Simulation summary

amorphous SiO₂ with 4.1 OH/nm², reaction O-H* + Si2H6 → O-SiH3* + SiH4 (first ligand exchange), 1.45 nm² surface cell / transition-state theory on ωB97M-V//r2SCAN+rVV10 (remark: r2SCAN+rVV10 missed its lab check on barriers; one patch of a glass that a learned potential made) / log10 of the rate constant of crossing the barrier in s⁻¹ (from the adsorbed state, 300 °C) -5.2 / log10 of the rate constant of crossing the barrier in s⁻¹ (from the adsorbed state, 400 °C) -2.7
H-terminated Si(111) with one H per top-layer Si atom, etch step (*Si)SiF3 + HF(g) + H2O(g) → *SiH + H2O(g) + SiF4(g) (HF breaking the last Si-Si back bond, with H2O as the proton's relay; once the site has reacted with 2 HF), 1.15 nm² surface cell / transition-state theory on HSE06-D3(BJ)//r2SCAN+rVV10 with a ωB97M-V cluster correction (remark: r2SCAN+rVV10 missed its lab check on barriers; a lower path may exist) / log10 of the rate constant of crossing the barrier in s⁻¹ (from the adsorbed state, 25 °C) -7.3 / log10 of the rate constant of crossing the barrier in s⁻¹ (from the adsorbed state, 250 °C) 1.2 / log10 of the rate constant of crossing the barrier in s⁻¹ (from the adsorbed state, 600 °C) 5.6
Si(001) surface with a 2×1 surface unit cell and H termination, reaction Si2H6(g) + H* → Si2H5* + H2(g) (exchange with a surface group; the molecule's Si atom gives one of its own H atoms to the leaving group, and takes the surface's) at a surface Ge atom next to Ge, 2.36 nm² surface cell / transition-state theory on ωB97M-V//r2SCAN+rVV10 (remark: not checked against measurements) / log10 of the rate constant of crossing the barrier in s⁻¹ (from the adsorbed state, 800 °C) 3.3 / log10 of the rate constant of crossing the barrier in s⁻¹ (from the adsorbed state, 1000 °C) 5.0